First-principles data

Formula	Symmetry	System	Theory	Remark	Result
ZrSi2	Cmcm	Al on Si's site, the 4c Si site whose nearest neighbor is Si at 2.60 Å	r²SCAN	not checked against measurements	formation energy relative to that of Al's most stable site (extreme Zr-rich limit, where a native defect costs no energy) 0.00 eV; formation energy relative to that of Al's most stable site (extreme Si-rich limit, where a native defect costs no energy) 0.22 eV; formation energy relative to that of Al's most stable site (chemical potentials midway between their two extremes) 0.00 eV
gas-phase reaction Al(C2H5)2(acac) → AlH(C2H5)(acac) + C2H4	-	acac: acetylacetonate	rev-vdW-DF2//PBE0-D3(BJ)	not checked against measurements	reaction enthalpy at 298 K 113.9 kJ/mol
a free-standing (100) film of 12 cation layers cut from polar orthorhombic (Pca21) HfO2	-	polar axis c, bare	one-shot HSE06 on r2SCAN+rVV10 orbitals and geometries	this method missed its lab check; the k-mesh can miss a band edge	ionisation energy (from the bulk band edge, mean of both faces) 8.79 eV
interstitial H near the interface of Al2O3 on Si(001)	-	0.2 Å into the Si from interface 2, the lower (001) face of Si against Al2O3, bonded to 1 O at charge +1, bonded to 1 Si at charge -1	HSE06	one site in one model; a metastable level; this method missed its lab check; includes rebonding	vertical level above valence band of Si (charge 0 to -1) 1.32 eV; relaxation energy after the vertical transition (charge 0 to -1) 1.31 eV; mass-weighted displacement ΔQ between the charge states (0/-1) 11.3 amu^½ Å
AlAs (aluminum arsenide)	-	substitutional germanium impurity at the arsenic site (GeAs), 1×10²⁰ cm⁻³ of defects in the -1 charge state, neglecting phonon-carrier scattering	r2SCAN + T-matrix and Boltzmann transport	this method missed its lab check on dopants that give free carriers; the change in the bonds probably reaches beyond the atoms calculated	mean phonon-defect scattering rate from the mass change alone (0.5 THz) 1.5e-05 ns⁻¹; mean phonon-defect scattering rate from the mass change alone (1 THz) 0.00026 ns⁻¹; mean phonon-defect scattering rate from the mass change alone (1.5 THz) 0.0016 ns⁻¹; mean phonon-defect scattering rate from the mass change alone (2 THz) 0.0075 ns⁻¹; mean phonon-defect scattering rate from the mass change alone (3 THz) 0.081 ns⁻¹; mean phonon-defect scattering rate from the mass change alone (4 THz) 0.094 ns⁻¹
rutile TiO2 with 2 Sc for Ti and 1 O vacancy in 8 formula units	-	lowest arrangement found, (001) film at 0% biaxial strain, space group Imm2, the ideal rutile cell's axes a ≤ b	GGA-PBEsol	not checked against measurements	lattice constant a 4.650 Å; lattice constant b 4.650 Å; lattice constant c 3.045 Å; volume per formula unit 32.85 Å³; largest deviation of a cell angle from 90° 3.8 degrees
α-cristobalite SiO2(101) with 4.9 Q³ silanols/nm²	-	adsorbed product of the step O-SiMe2(NMe2)* + H → O-SiMe2* + HNMe2 (earlier: SiMe2(NMe2)2 binds at O-H and loses NMe2 as HNMe2), surface coverage 0.61 nm⁻²	r2SCAN on r2SCAN+rVV10 geometries	the product may have lower forms	shift of the vacuum level by the adsorbate (relative to the adsorbate-free surface) -0.38 eV
H-terminated Si(100)-(2×1) (one H per dimer atom)	-	band of the Si-H stretch of SiH bonded to Ru and three Si (one mode per cell) at the reacting site after the step Si-H* + RuCp2 → Si-Ru(C5H5)* + CpH, 1.2 nm² supercell	r2SCAN+rVV10	the product may have lower forms	harmonic wavenumber 2022 cm-1; anharmonic wavenumber (Morse estimate) 1935 cm-1; harmonic wavenumber with D in place of H 1453 cm-1